Computed values

| compound | space group | theory | refractive index at 589 nm (along b) | refractive index at 589 nm (at 12° from a) | refractive index at 589 nm (at 17° from c) |
|---|---|---|---|---|---|
| GaV2O6 | Cm, no. 8 | r2SCAN+U shifted to the HSE06 gap | 2.14 | 2.24 | 2.34 |